crystal; symmetry; theory; result
monoclinic Ag2TeO4; C2/c, No. 15; r2SCAN; "effective electron mass at 6° to the a direction 0.31 m₀; me* (6° from c*) 0.37 m₀; electron effective mass me* along the b direction 0.39 m₀"
monoclinic Cs2SrFeBr6; C2/m, No. 12; r2SCAN+U+rVV10; conduction-band effective mass 2° off the bc-plane normal 25 m₀
rhombohedral K3Ho3ZrSe8; R-3m, No. 166; r2SCAN+rVV10; "mn* parallel to the (001) plane 0.64 m₀; effective mass of electrons along the crystallographic c axis 1.8 m₀"
monoclinic La2HgOsO8; C2/m, No. 12; r2SCAN; "electron effective mass me* along the b direction 1.2 m₀; effective mass of electrons at an angle of 3° to [101] 1.2 m₀; effective mass of electrons at an angle of 13° to [10−1] 1.8 m₀"
Rb2SrCaCl6; P21/c; r2SCAN+rVV10; "electron effective mass me* along the b direction 0.42 m₀; me* perpendicular to that axis 0.43 m₀"
monoclinic Rb3K2PuO6; C2/m, No. 12; r2SCAN; "effective mass of electrons at an angle of 4° to [10−1] 23 m₀; effective mass of electrons at an angle of 3° to [101] 28 m₀; electron effective mass me* along the b direction 50 m₀"
triclinic C17H14N2O2; P-1, No. 2; r2SCAN+rVV10; "electron effective mass at 3° from the b axis 5.1 m₀; effective mass of electrons at an angle of 17° to [10−1] 30 m₀"
monoclinic PbFe2V2O8F2; C2/m, No. 12; r2SCAN+U; "electron effective mass me* along the a direction 4.8 m₀; electron effective mass me* along the b direction 8.4 m₀"